Ni<sub>5</sub>Cu (P4/mmm, No. 123), in the unit cell of Ni<sub>5</sub>Ag by PET-OMat-S (machine-learned potential) (remark: without LO-TO splitting) → highest zone-center phonon frequency 240 cm-1
Ca2SnTe3 (P-3m1) by PET-OMat-S (machine-learned potential) → elastic constant C44 31.49 GPa, Poisson's ratio (Hill average) 0.244, longitudinal speed of sound in a polycrystal 3.743 km/s, transverse speed of sound in a polycrystal 2.177 km/s, elastic Debye temperature 223.9 K
CaAuLi (Imm2, No. 44) by DFT-PBEsol (remark: without LO-TO splitting) → highest zone-center phonon frequency 369 cm-1
ordered ZnS<sub>0.5</sub>Se<sub>0.5</sub> (I-42d, No. 122), +1% equibiaxial strain in (110) by MACE-MPA-0 (machine-learned potential) → energy relative to the unstrained cell 1.641 meV/atom, mean in-plane stress, positive in tension 1.189 GPa
TaAgZn2 (P4mm) by PET-OMat-S (machine-learned potential) (remark: without LO-TO splitting) → highest zone-center phonon frequency 190 cm-1
Ag3AuTeSe (R3) by DFT-HSE06 → calculated band gap 0.99 eV
La<sub>5</sub>YAu<sub>4</sub>In<sub>2</sub> (I4mm, No. 107), in the unit cell of La<sub>5</sub>YAu<sub>4</sub>Ag<sub>2</sub> by DFT-r2SCAN → calculated band gap 0.00 eV
Lu<sub>2</sub>Ir<sub>3</sub>Ga (R-3m, No. 166) by SCAN+rVV10 (remark: doubtful: it includes the strain energy of another functional's geometry) → formation energy -0.98 eV/atom